Calculated properties

ordered Mg0.5Cd0.5O in I-42d, tetragonal
functional: HSE06
calculated least direct gap: 2.65 eV

Mn2RaAs2 in I4/mmm, tetragonal
functional: HSE06
calculated least direct gap: 1.39 eV

TiMnBa2O5 in Ima2, orthorhombic
functional: r²SCAN+U
net magnetic moment: 0.0 μB/atom

Al16Ti16Hf15Tb in P-3m1, trigonal
functional: r2SCAN
volume: 18 Å³/atom

AgCu2Y6(111) surface in Immm, orthorhombic
functional: r²SCAN+rVV10
work function: 3.4 eV

rhombohedral AlPd
functional: r2SCAN
formation energy: -0.9 eV/atom
lab value: AlPd (phase not stated): formation enthalpy -39 kcal/mol (298 K)

RhCeGe3 in I4mm, tetragonal
functional: r2SCAN
remark: the magnetic order is undecided
net magnetic moment: 0.0 μB/atom

SnZn12Mg3S16(100) surface in I-43m, cubic
functional: r2SCAN
remark: perhaps lowered by a distortion
surface energy: 0.8 J/m2